B3LYP-D4/C-PCM predicts that the Sn(OH)-OSnOH cluster model of SnO in the second intermediate state of tin–oxygen bond scission by HF2⁻ in water (3 further explicit waters, etchant at 1 mol/L, a path on which the metal first binds the new group; at this point: with the bond whole and a new group other than water on the metal) has a Sn(central)–O(leaving) bond length of 2.182 Å. B3LYP-D4/C-PCM predicts that the transition state in the aqueous cleavage of the Sn-O bond of SnF3-OSn(OH)3 (a cluster model of SnO2) by water (3 further explicit waters, in pure water, hydrolysis; at this point: Sn-O breaks) has a Sn(central)–O(leaving) bond length of 3.239 Å and an unsigned wavenumber of the imaginary mode of 62 cm^-1.